Computed values

Within SevenNet-0 (machine-learned potential), NbHfZr2O8 (#121) (remark: doubtful: the cell and its end members may not have kept one structure) is found to have a mixing energy relative to ZrNbO$_4$ and ZrHfO$_4$ in the P-4m2 structure of 6.802 meV atom⁻¹.